{"compound": "RuMoNb2", "space_group": "Fm-3m", "method": "r²SCAN", "bulk elastic modulus [GPa]": 241}
{"compound": "TiCrMg30O32", "space_group": "P4/mmm", "method": "r2SCAN+U", "conduction-band density-of-states effective mass [m0]": 7.9, "conduction band effective density of states N_c at 300 K [per cm³]": 5.6e+20, "spacing of the two lowest conduction bands in the spin channel of the CBM [eV]": 0.16, "energy of the opposite-spin conduction band minimum above the CBM [eV]": 0.16, "hole DOS effective mass [m0]": 20, "effective density of states at the valence band edge at 300 K [per cm³]": 2.2e+21}
{"compound": "Fr3PoF8", "space_group": "I-42m", "method": "r²SCAN", "m(Po) [μB]": 0.13}
{"compound": "SnK2I2Br2", "space_group": "C2/m", "method": "r2SCAN+rVV10", "average electron effective mass [m0]": 0.56}
{"compound": "Ti2ZnPbO6", "space_group": "C2/c", "method": "r²SCAN", "average QTAIM charge of Pb [e]": 1.47, "average QTAIM charge of Zn [e]": 1.35, "average QTAIM charge of Ti [e]": 2.27, "average QTAIM charge of O [e]": -1.23}
{"compound": "Fe6O7F5", "space_group": "P1", "method": "r2SCAN+U", "Bader volume averaged over Fe sites [Å³]": 7.6, "Bader volume averaged over O sites [Å³]": 12.7, "Bader volume averaged over F sites [Å³]": 11.9}
{"compound": "Ir4Rh5Ta4", "space_group": "I4/m", "method": "r²SCAN", "CIELAB lightness L*": 81, "a* (CIELAB colour)": 0.00, "CIELAB b* (+ yellow, − blue)": -1, "CIELAB chroma": 1}
{"compound": "BeBrCl", "space_group": "Ima2", "method": "r2SCAN+rVV10", "atomic volume [Å³ per atom]": 24.3}